Crystal  Symmetry  System  Method  Remark  Result  experiment
YScN2  P4/mmm  (001) face, ScN-terminated, with YN beneath, from the bulk band edges  r²SCAN  -  electron affinity 3.91 eV  -
Na5Hf2F13  C2/m  missing F atom (v_F), 8j, frac. coords. 0.13 0.27 0.93  r2SCAN with HSE06 band edges  further charges may be stable  FWHM at 300 K of the luminescence from hole capture by a centre of charge 0 0.86 eV  -
YCu4Al8  I4/mmm  (100) surface, ending in half a plane of Al over YAl4  r²SCAN  -  work function 4.07 eV  -
AgCu2SbS4  I-42m  Ag on the Cu site (Ag_Cu), at the chemical potential limit most favorable to the defect  r2SCAN with HSE06 band edges  -  charge-state 0 formation energy (EF at the VB maximum) 0.05 eV  -
MgCu2-type GdAl2  -  (110) face, terminated by half a layer of Al, with GdAl beneath  r²SCAN  -  work function 3.96 eV  -
ZrTiInN  P-3m1  (10-11) face, terminated by half a layer of N, with In beneath  r²SCAN  -  vertical relaxation of surface nitrogen (negative towards the centre of the slab) -0.13 Å  -
WMoS4  P-6m2  neutral S vacancy, site 2g at 0 0 0.38, S-rich  r2SCAN+rVV10  -  E_form 3.09 eV  -
Ta5NbC6  C2/m  (10-1) surface, ending in Ta5NbC6 over Ta5NbC6  r²SCAN  -  surface energy σ 1.69 J m⁻²  -
BaMg2O3  Immm  (011) face, terminated by half a layer of Ba, with O beneath  r²SCAN  -  direction-averaged surface stress (tensile positive) 1.6 N/m  -
Ti2GeSi  Amm2  (001) face, Ti-terminated, with Ge beneath and, on the other side, Ti-terminated, with Si beneath  r²SCAN  -  surface energy γ̄ (mean of top and bottom surfaces) 1.70 J m⁻²; mean direction-averaged surface stress (tensile positive) 0.0 N/m  -
GaMo4Te4Se4  F-43m  (111) surface, ending in Mo over 3 Se, from the bulk band edges  r²SCAN  -  electron affinity 3.54 eV  -
ottemannite tin sesquisulfide  -  N on the S site (N_S), 4c site (0.02, 0.25, 0.39)  HSE06  -  (+1/0) CTL above the VBM 0.15 eV; (+1/0) CTL below the CBM 1.18 eV; (0/-1) CTL above the VBM 0.32 eV; (0/-1) CTL below the CBM 1.01 eV  -
Sr3CrTi2O9  P-3m1  (10-10) surface, ending in half a plane of O over SrTiO  r²SCAN  -  direction-averaged surface stress (tensile positive) -0.1 N/m  -
rock-salt yttrium bismuthide  Fm-3m  (111) face, terminated by half a layer of Y, with Bi beneath  r2SCAN+rVV10  -  work function 2.39 eV  -
Mg3ZnO4  P4/mmm  small hole polaron  r²SCAN  -  polaron binding energy 0.16 eV; height of the level above the top of the valence band 1.39 eV; distortion energy E_dist 1.23 eV; hopping energy barrier E_hop 0.07 eV  -
zinc-blende SiGe  F-43m  vacancy-C pair (v_Si–C_Si), ordered alloy structure  r²SCAN  C_Si–v_Si(0) can rearrange into a lower defect; C_Si–v_Si can rearrange into a lower defect; C_Si(0) can rearrange into a lower defect  association energy (> 0 is attractive) for C_Si^{0} + v_Si^{0} ⇌ (C_Si–v_Si)^{0} 0.11 eV  -
MgCd4S5  I-4  Cd on the S site (Cd_S), Wyckoff 2c, x = 0, y = 0.5, z = 0.25, in the chemical potential limit that most favors the defect  r2SCAN+rVV10 with HSE06 band edges  -  defect formation energy at mid-gap 1.59 eV  -
ScPtAl  Pnma  (101) surface, ending in ScPt over Sc  r²SCAN  -  direction-averaged surface stress (tensile positive) 2.0 N/m  -
AlN  F-43m  Pr on Al's site, in the growth that favours it most  r2SCAN with HSE06 band edges  -  defect formation energy at mid-gap 3.26 eV  -
Dy2OS2  Pnma  native S interstitial (S_i)  HSE06  4f levels left out  (+2/0) CTL above the VBM 0.41 eV; (+2/0) CTL below the CBM 2.72 eV; (0/-2) CTL above the VBM 2.38 eV; (0/-2) CTL below the CBM 0.75 eV  -
AuAsOS  P21  Se on the As site (Se_As), position 2a, x/a = 0.45, y/b = 0.39, z/c = 0.7  DD-RSH-CAM  -  (+1/0) CTL above the VBM 1.46 eV; (+1/0) CTL below the CBM 2.10 eV; (0/-1) CTL above the VBM 1.77 eV; (0/-1) CTL below the CBM 1.79 eV  -
IGZO (InGaZnO4)  -  interstitial Na diffusion, ordered crystalline, q = +1  RPA+ on HSE06's orbitals  this method missed its lab check  activation energy for migration along [0 1 0] 0.78 eV  -
Cr3B4  Immm  (011) face, Cr-terminated, with B beneath  r²SCAN  -  work function 4.12 eV  Cr3B4 (Immm): work function = 3.12 eV (extrapolated to 0 K from linear high-temperature dependence)
Ge8Te7Se  R3m  missing Ge atom (v_Ge), Wyckoff position 9b at (0.16, 0.84, 0.83)  HSE06  -  (0/-1) CTL above the VBM 0.00 eV; (0/-1) CTL below the CBM 0.62 eV; (-1/-2) CTL above the VBM 0.00 eV; (-1/-2) CTL below the CBM 0.62 eV  -